Simulation summary

r2SCAN meta-GGA gives monoclinic Ba2P2Se6 (barium hexaselenodiphosphate(IV)) in P21/c, No. 14 a B0 of 25 GPa.
r2SCAN meta-GGA gives NaAlH4 in I41/a an energy cost of H2 loss of 0.32 eV per molecule and a weight fraction released as H2 in the first step of 2.24 %.